Calculated properties

crystal  symmetry  system  method  surface energy σ [J m⁻²]
ZnGaBi  F-43m  (110) surface, 9.3 Å film  r2SCAN  0.39
Y4Ru3Ni  I4/mmm  (100) surface, 4.7 Å film  r2SCAN  1.39